With DFT (PBEsol), we obtain for Sc$_{3}$CuAl$_{3}$Ge$_{2}$ [P$\bar{6}$2m] a resistivity at 300 K of 31.9 μΩ cm.
Calculations on ordered Ga$_{0.5}$Al$_{0.5}$Sb [I$\bar{4}$2d] with DFT (PBEsol) yield an energy of formation of -0.12 eV per atom.
Calculations on RbLiSnCl6 [P312] with DFT (PBEsol) (remark: without LO-TO splitting) yield a top optical phonon of 317 cm⁻¹.
With Stillinger-Weber (force field), we obtain for Zn$_{2}$Cd$_{4}$SeTe$_{5}$ [P3m1] (biaxially strained by -3% in the (0001) plane) (remark: without LO-TO splitting) a top optical phonon of 295 cm⁻¹.
With r2SCANh, we obtain for MgScNO [P4/mmm] (at 3 GPa) a theoretical band gap of 1.95 eV.
Calculations on SrPt$_{2}$Zn$_{3}$ [P6/mmm] with r2SCAN meta-GGA yield a density of states within about 0.2 eV of the Fermi level of 0.330 states/eV per atom.
Calculations on La$_{2}$CuO$_{2}$ [I4/mmm] (cell parameters taken from La$_{2}$ZnO$_{2}$) with DFT-LDA yield a density of states within about 0.2 eV of the Fermi level of 0.419 states/eV per atom.
Calculations on Cu$_{9}$SnRh$_{2}$ [Immm] with DFT-LDA (remark: doubtful: it includes the strain energy of another functional's geometry) yield an energy of mixing from Cu3Sn and Cu3Rh in the I4/mmm structure of -20.98 meV/atom.